Simulation summary

[LDA] tetragonal AlInP2 (P-4m2), neutral Ar at an interstitial site, 32-atom cell: calculated widest band gap in the vicinity of the Fermi level = 1.421 eV, calculated HOMO-LUMO energy gap ΔE_HL = 1.421 eV [observed: Al0.5In0.5P (alloy, F-43m): smallest direct gap 2.61 eV (film, 6e+17 carriers per cm³, p-type cladding layer in laser structure, photoreflectance)]
[r2SCAN+rVV10+SOC] orthorhombic GaInAsSb (P2221), (110) facet, 17.3 Å film: ionisation energy = 4.76 eV
[r2SCAN+SOC] Zn3GeSb4 (I-42m): D(E) averaged from about 0.4 eV below to about 0.4 eV above E_F = 0.439 states/eV per atom
[PBEsol] Pd7Ag6 (R-3m) (remark: doubtful): D(E) averaged from about 0.4 eV below to about 0.4 eV above E_F = 0.520 states/eV per atom
[r2SCAN] orthorhombic Al2CuCo (Cmme): volume per atom = 12.1 Å³ per atom
[PBEsol] orthorhombic Al2Ga3In3P8 (P222), B at the Al position, 1 in 4: ΔE_sub = 1.65 eV
[HSE12] Cu2MgSe2, film, in (11-20) orientation,, about 8 Å thick (on the ordered crystal's own axes), with Te for the outermost Se: calculated bandgap energy = 1.82 eV
[PBEsol] monoclinic AgCo4Ti3 (C2/m): D(E) averaged from about 0.4 eV below to about 0.4 eV above E_F = 0.792 states/eV per atom
[HSE06] Ba3Hf2VO9 (P-3m1), neutral Hf vacancy, 30-atom cell, from the pure elements (remark: doubtful: it includes the strain energy of another functional's geometry): formation energy E_f = 13.65 eV
[r2SCAN+rVV10] Hf6ZrN7 (C2/m), C substituting for N (site 3 of 4), 1 in 21 (remark: doubtful: it includes the strain energy of another functional's geometry): ΔE_sub = 1.10 eV
[HSE06] monoclinic Pb7S3SeTe3 (Cm), neutral missing Te atom (site 1 of 3), 42-atom cell: calculated widest band gap in the vicinity of the Fermi level = 0.482 eV, calculated HOMO-LUMO energy gap ΔE_HL = 0.283 eV
[HSE06] tetragonal Pd2PtSc (P4/mmm), neutral Pd-on-Sc antisite defect, 32-atom cell, from the pure elements (remark: doubtful: it includes the strain energy of another functional's geometry): formation energy E_f = 4.37 eV
[vdW-DF-cx] monoclinic La5P4Sb (C2/m) (remark: doubtful: it includes the strain energy of another functional's geometry): E_f = -1.49 eV per atom
[HSE06] tetragonal Cu2NiPt (I4/mmm), neutral Ni-on-Cu antisite defect, 32-atom cell: spin polarisation in the vicinity of the Fermi level = -16.26 %, maximum atom-resolved spin moment = 1.221 μ_B
[HSE12s] cubic AuSb (Fm-3m), (110) facet, 10.0 Å film: calculated bandgap energy = 0.00 eV
[r2SCAN] cubic GaInLaCa (F-43m), (110) facet, 10.7 Å film: work function Φ = 3.15 eV
[MS0] InSrN, film, in (100) orientation,, about 10 Å thick (on the ordered crystal's own axes), with Ag for the outermost In: D(E) averaged from about 0.2 eV below to about 0.2 eV above E_F = 0.676 states/eV per atom
[PBEsol] In2Sb4O8BrCl (I4/mmm): static dielectric constant κ = 28.2
[PET-OMAD-S (machine-learned potential)] L12 InMg3 (Pm-3m): compression modulus = 38 GPa
[MS-B86bl] WCr2 (P63/mmc), (10-10) surface, 12.4 Å film: work function Φ = 4.30 eV
[GFN1-xTB (tight binding)] tetragonal Ge3Si (I-42d): calculated widest band gap in the vicinity of the Fermi level = 0.271 eV, calculated HOMO-LUMO energy gap ΔE_HL = 0.271 eV
[HSE06] Zr2AuAg (P4mm), (110) surface, 4.9 Å film: calculated bandgap energy = 0.00 eV
[r2SCAN+SOC] trigonal Zn3HgSe4 (P3m1): harmonic mean of the directional hole effective masses = 0.229 m₀
[HSE06] monoclinic Ag2BaSiS2Te2 (C2), (100) facet, 7.1 Å film: E_vac − E_CBM = 3.29 eV